We ran DFT-r2SCAN on HoMgIn (P-62m) and found that its plasma energy is 1.90 eV, its root-mean-square Fermi velocity is 5.22 ×10⁵ m/s, its resistivity–mean free path product (ρλ) is 73.6 ×10⁻¹⁶ Ω m², its minimum unscreened plasma frequency is 1.53 eV, its largest principal plasma frequency is 2.48 eV and its resistivity × MFP along the best axis is 45.2 ×10⁻¹⁶ Ω m².

We ran DFT-r2SCAN on KNp(AsO4)2 (C2/m) and found that its Np-site μ_spin magnitude (incl. SOC) is 1.67 Bohr magnetons and its spin contribution to the total magnetic moment with SOC is 1.87 μB per formula unit.

When NdRu2Ge2 (I4/mmm) is calculated with DFT-r2SCAN, the CIELAB lightness L* is 73, the CIELAB a* is 2, the CIELAB b* is 6 and the chroma C* is 7.

We ran DFT-r2SCAN on M23C6-type Mo2Cr21C6 and found that its Mo 4d orbital occupancy per atom is 5.2, its occupied Mo 4d band center relative to the Fermi level is -2.57 eV, its Cr 3d orbital occupancy per atom is 5.1, its occupied Cr 3d band center relative to the Fermi level is -2.39 eV, its C 2p orbital occupancy per atom is 3.4 and its occupied C 2p band center relative to the Fermi level is -4.99 eV.

We ran DFT-r2SCAN on Sc3Al4Si2 (P-62m) and found that its shear modulus is 58.2 GPa, its Young's modulus is 146 GPa, its Poisson's ratio is 0.25, its mass per unit volume is 3.15 g cm⁻³, its inverse volume compressibility is 97.3 GPa and its universal anisotropic index is 0.23.

When scheelite-type KOsO4 is calculated with DFT-r2SCAN, the volume is 17.0 Å³/atom.

When Ti2Pt3Zn (C2/m) is calculated with DFT-r2SCAN, the C11 is 336 GPa, the C12 is 164 GPa, the C13 is 143 GPa, the C22 is 279 GPa, the C23 is 181 GPa and the C33 is 302 GPa.

We ran r2SCAN+rVV10 on Nd(HSeO3)(SeO3)·2H2O (P2_12_12_1) and found that its in-plane conduction-band effective mass is 3.7 m₀, its n-type DOS effective mass is 4.9 m₀, its effective DOS Nc (T = 300 K) is 2.7e+20 per cm³, its CB1–CB2 separation is 0.00 eV, its effective mass of holes is 8.4 m₀ and its intralayer hole effective mass is 6.1 m₀.

We ran DFT-r2SCAN on Ca3GaN3 (Cmce) and found that its average partial charge on calcium by Bader partitioning is 1.42 e, its average partial charge on gallium by Bader partitioning is 1.39 e and its average partial charge on nitrogen by Bader partitioning is -1.89 e.

When CsK2HgBr5 (Immm) is calculated with r2SCAN+rVV10, the me* is 0.62 m₀.

We ran DFT-r2SCAN on La4NiIn12 (Im-3m) and found that its La 5d projected DOS at the Fermi level (states/eV per La atom) is 0.33, its La 4f projected DOS at the Fermi level (states/eV per La atom) is 0.076, its Ni 3d projected DOS at the Fermi level (states/eV per Ni atom) is 0.26, its In 5s projected DOS at the Fermi level (states/eV per In atom) is 0.051 and its In 5p projected DOS at the Fermi level (states/eV per In atom) is 0.14.

We ran DFT-HSE06 on Zn3I2Cl4 (P-4m2) and found that its calculated minimum direct band gap is 2.98 eV, its calculated Eg^SOC is 2.62 eV and its calculated minimum vertical band gap in the presence of SOC is 2.62 eV.

When MnRhCu2 (P4/mmm) is calculated with DFT-r2SCAN, the mean Bader atomic volume of manganese is 10.6 Å3, the mean Bader atomic volume of rhodium is 16.7 Å3 and the mean Bader atomic volume of copper is 11.9 Å3.

We ran r2SCAN shifted to the HSE06 gap on K2SiH2F4 (C2/m) and found that its refractive index at 589 nm at 19° to the c axis is 1.46, its b-axis refractive index at 589 nm is 1.46 and its 589 nm refractive index along an indicatrix axis inclined at 16° to a is 1.48.

When Ta8Mo (I4/mmm) is calculated with DFT-r2SCAN, the CIELAB lightness L* is 72, the CIELAB a* is 3, the CIELAB b* is -2 and the chroma C* is 3.

We ran r2SCAN+rVV10 on RbSrSbCl6 (P312) and found that its energy above hull (E_hull) is 70 meV per atom, its E_coh per atom is 3.43 eV per atom, its mass per unit volume is 2.75 g cm⁻³ and its DFT+SOC formation energy is -1.927 eV per atom.